clean Mo(110) single-crystal surface, ordered monolayer of the carboxylic acid C11H5F17O2 (R-COOH → RCOO* + ½ H2, R = 1H,1H,2H,2H-perfluorodecyl) by r²SCAN+rVV10 on rev-vdW-DF2 geometries (remark: not checked against measurements; a small difference, which magnifies errors; at one density or more, a carboxylate has bent over, and binds through its carbon too) -> reaction energy per added molecule (on going from 2.38 to 2.86 per nm², negative if favourable) -2.9 eV, reaction energy per added molecule (on going from 2.86 to 3.58 per nm², negative if favourable) -3.5 eV
clean Ru(0001) single-crystal surface, ordered monolayer of the sulfonic acid C12H26O3S (R-SO3H → RSO3* + ½ H2, R = dodecyl) by r²SCAN+rVV10 on rev-vdW-DF2 geometries (remark: not checked against measurements; a small difference, which magnifies errors) -> reaction energy per added molecule (on going from 3.17 to 3.97 per nm², negative if favourable) -3.3 eV, reaction energy per added molecule (on going from 3.97 to 4.54 per nm², negative if favourable) -3.8 eV
native-oxide model for ruthenium consisting of a disordered RuO2 layer on Ru(0001) with 3.8 OH per square nanometre, inhibitor layer of (dimethylamino)trimethylsilane (bound by SiMe3(NMe2) + H* → SiC3H9* + C2H7N), supercell area of 1.57 nm² by RPBE//r²SCAN+rVV10 (remark: r2SCAN+rVV10 missed its lab check on layers' densities and losses; its electronic state is in doubt; one patch of a glass that a learned potential made) -> reaction energy per added molecule (from 0 to 0.6 per nm²) -0.18 eV, reaction energy per added molecule (from 0.6 to 1.3 per nm²) -0.09 eV, reaction energy per added molecule (from 1.3 to 1.9 per nm²) -0.19 eV, reaction energy per added molecule (from 1.9 to 2.5 per nm²) 0.24 eV, reaction energy per added molecule (from 2.5 to 3.2 per nm²) 3.08 eV
clean W(110) single-crystal surface, ordered monolayer of the thiol C8H18S (R-SH → RS* + ½ H2, R = octyl) by BEEF-vdW on rev-vdW-DF2 geometries (remark: not checked against measurements; a small difference, which magnifies errors) -> reaction energy per added molecule (on going from 3.54 to 4.04 per nm², negative if favourable) -2.4 eV, reaction energy per added molecule (on going from 4.04 to 4.72 per nm², negative if favourable) -2.2 eV
amorphous SiO2 with a methylated surface, used as a model of SiOCH, having 2.8 Si-CH3 and 1.4 OH per square nanometer, inhibitor layer of 1,2,4-triazole (bound by triazole + OH* → C2H2N3* + H2O), supercell area of 1.45 nm² by HSE06-D3(BJ)//r²SCAN+rVV10 (remark: r2SCAN+rVV10 missed its lab check on layers' densities and losses; another form might fill its gaps; one patch of a glass that a learned potential made; the slab may have a lower form; this layer may not form) -> reaction energy per added molecule (from 0 to 0.7 per nm²) 0.29 eV, reaction energy per added molecule (from 0.7 to 1.4 per nm²) 1.58 eV
Cu2O(100) slab with 5.6 bridge-bonded OH per nm² (native Cu oxide model), inhibitor layer of acetylacetone (enol) (bound by Hacac + OH* → C5H7O2* + H2O), supercell area of 1.43 nm² by r²SCAN+rVV10 (remark: this method missed its lab check on layers' densities and losses) -> reaction energy per added molecule (from 0 to 0.7 per nm²) -0.29 eV, reaction energy per added molecule (from 0.7 to 1.4 per nm²) -0.34 eV, reaction energy per added molecule (from 1.4 to 2.1 per nm²) -0.37 eV, reaction energy per added molecule (from 2.1 to 2.8 per nm²) -0.40 eV, reaction energy per added molecule (from 2.8 to 3.5 per nm²) 1.04 eV
bare Co(0001), ordered monolayer of the carboxylic acid C5H10O2 (R-COOH → RCOO* + ½ H2, R = butyl) by BEEF-vdW on rev-vdW-DF2 geometries (remark: not checked against measurements; a small difference, which magnifies errors) -> reaction energy per added molecule (on going from 3.81 to 4.76 per nm², negative if favourable) -1.1 eV, reaction energy per added molecule (on going from 4.76 to 5.44 per nm², negative if favourable) 0.3 eV
aminated monoclinic HfO2(001), with 3.8 bridging NH2 and 3.8 bridging OH per nm², inhibitor layer of aniline (bound by aniline + NH2* → C6H6N* + NH3), 1.06 nm² cell by rev-vdW-DF2//r²SCAN+rVV10 (remark: r2SCAN+rVV10 missed its lab check on layers' densities and losses; the slab has a lower form) -> reaction energy per added molecule (from 0 to 0.9 per nm²) 0.01 eV, reaction energy per added molecule (from 0.9 to 1.9 per nm²) -0.06 eV, reaction energy per added molecule (from 1.9 to 2.8 per nm²) -0.08 eV, reaction energy per added molecule (from 2.8 to 3.8 per nm²) -0.18 eV
Si(100)-(2×1), with one Cl on each dimer atom, inhibitor layer of butanethiol (bound by BuSH + Cl* → C4H9S* + HCl), 1.18 nm² cell by ωB97M-V//r²SCAN+rVV10 (remark: r2SCAN+rVV10 missed its lab check on layers' densities and losses; this layer may not form) -> reaction energy per added molecule (from 0 to 0.8 per nm²) 0.06 eV, reaction energy per added molecule (from 0.8 to 1.7 per nm²) 0.05 eV, reaction energy per added molecule (from 1.7 to 2.5 per nm²) -0.10 eV, reaction energy per added molecule (from 2.5 to 3.4 per nm²) 0.05 eV, reaction energy per added molecule (from 3.4 to 4.2 per nm²) 0.06 eV, reaction energy per added molecule (from 4.2 to 5.1 per nm²) 0.23 eV
pristine (100) surface of TiN, inhibitor layer of acetic acid (bound by AcOH → C2H3O2* + ½ H2), supercell area of 1.78 nm² by r²SCAN+rVV10 (remark: this method missed its lab check on layers' densities and losses) -> reaction energy per added molecule (from 3.9 to 4.5 per nm²) -2.52 eV, reaction energy per added molecule (from 4.5 to 5 per nm²) -2.56 eV, reaction energy per added molecule (from 5 to 5.6 per nm²) -2.50 eV, reaction energy per added molecule (from 5.6 to 6.2 per nm²) 0.42 eV
bare Pt(111), inhibitor layer of butanethiol (bound by BuSH → C4H9S* + ½ H2), 1.67 nm² cell by r²SCAN+rVV10 (remark: this method missed its lab check on layers' densities and losses) -> reaction energy per added molecule (from 0 to 0.6 per nm²) -2.19 eV, reaction energy per added molecule (from 0.6 to 1.2 per nm²) -2.36 eV, reaction energy per added molecule (from 1.2 to 1.8 per nm²) -1.92 eV, reaction energy per added molecule (from 1.8 to 2.4 per nm²) -2.02 eV, reaction energy per added molecule (from 2.4 to 3.6 per nm²) -1.66 eV, reaction energy per added molecule (from 3.6 to 4.2 per nm²) -1.78 eV
amorphous Al2O3 with 7.2×10¹⁴ OH/cm², inhibitor layer of tris(dimethylamino)(methyl)silane (bound by SiMe(NMe2)3 + H* → SiC5H15N2* + C2H7N), supercell area of 1.11 nm² by rev-vdW-DF2//r²SCAN+rVV10 (remark: r2SCAN+rVV10 missed its lab check on layers' densities and losses; one patch of a glass that a learned potential made; the slab has a lower form) -> reaction energy per added molecule (from 0 to 0.9 per nm²) -1.40 eV
hydroxylated monoclinic ZrO2 (-111) surface with a bridging OH density of 4.5 nm⁻², inhibitor layer of (dimethylamino)trimethylsilane (bound by SiMe3(NMe2) + H* → SiC3H9* + C2H7N), supercell area of 1.33 nm² by r²SCAN+rVV10 (remark: this method missed its lab check on layers' densities and losses) -> reaction energy per added molecule (from 0 to 0.8 per nm²) -1.03 eV, reaction energy per added molecule (from 0.8 to 1.5 per nm²) -1.06 eV, reaction energy per added molecule (from 1.5 to 2.3 per nm²) -1.09 eV, reaction energy per added molecule (from 2.3 to 3 per nm²) -0.95 eV, reaction energy per added molecule (from 3 to 3.8 per nm²) 0.84 eV
clean Cu(100) single-crystal surface, ordered monolayer of the thiol C8H18S (R-SH → RS* + ½ H2, R = octyl) by r²SCAN+rVV10 on rev-vdW-DF2 geometries (remark: not checked against measurements; without the metal adatoms that real thiolates bind; a small difference, which magnifies errors) -> reaction energy per added molecule (on going from 3.94 to 4.51 per nm², negative if favourable) -2.0 eV, reaction energy per added molecule (on going from 4.51 to 5.26 per nm², negative if favourable) -2.1 eV
clean (001) surface of monoclinic WO3, ordered monolayer of the thiol C4H10S (R-SH → RS* + H*, R = butyl, H* on a surface anion) by r²SCAN+rVV10 on rev-vdW-DF2 geometries (remark: not checked against measurements; a small difference, which magnifies errors; at one density or more, protons moved, so the layer isn't quite the equation's product) -> reaction energy per added molecule (on going from 1.84 to 3.69 per nm², negative if favourable) -1.2 eV
pristine C54-TiSi2(001), inhibitor layer of bis(dimethylamino)dimethylsilane (bound by SiMe2(NMe2)2 → SiC4H12N* + C2H6N*), supercell area of 1.57 nm² by optB88-vdW//r²SCAN+rVV10 (remark: r2SCAN+rVV10 missed its lab check on layers' densities and losses; the slab has a lower form) -> reaction energy per added molecule (from 0 to 0.6 per nm²) -2.21 eV, reaction energy per added molecule (from 0.6 to 1.3 per nm²) -2.20 eV, reaction energy per added molecule (from 1.3 to 1.9 per nm²) 0.59 eV
amorphous Si3N4 with surface densities of 4.3 NH2 and 4.3 NH per nm², inhibitor layer of chlorotrimethylsilane (bound by SiMe3Cl + H* → SiC3H9* + HCl), supercell area of 1.16 nm² by ωB97M-V//r²SCAN+rVV10 (remark: r2SCAN+rVV10 missed its lab check on layers' densities and losses; one patch of a glass that a learned potential made; the full layer is unfavourable at 200 °C and 100 Pa; the slab has a lower form; this layer may not form) -> reaction energy per added molecule (from 1.7 to 2.6 per nm²) 0.41 eV, reaction energy per added molecule (from 2.6 to 3.4 per nm²) 0.86 eV
adsorbate-free anatase TiO2(101), ordered monolayer of the sulfonic acid C6H6O3S (R-SO3H → RSO3* + H*, R = phenyl, H* on a surface anion) by r²SCAN+rVV10 on rev-vdW-DF2 geometries (remark: not checked against measurements; a small difference, which magnifies errors) -> reaction energy per added molecule (on going from 2.58 to 3.45 per nm², negative if favourable) -1.8 eV, reaction energy per added molecule (on going from 3.45 to 5.17 per nm², negative if favourable) -0.8 eV
CoSi2(111) terminating in a Si-Co-Si sandwich layer, without adsorbates, inhibitor layer of (dimethylamino)trimethylsilane (bound by SiMe3(NMe2) → SiC5H14N* + H*), supercell area of 1.10 nm² by RPBE//r²SCAN+rVV10 (remark: r2SCAN+rVV10 missed its lab check on layers' densities and losses) -> reaction energy per added molecule (from 0 to 0.9 per nm²) 0.20 eV, reaction energy per added molecule (from 0.9 to 1.8 per nm²) 0.81 eV, reaction energy per added molecule (from 1.8 to 2.7 per nm²) 1.40 eV, reaction energy per added molecule (from 2.7 to 3.6 per nm²) 3.96 eV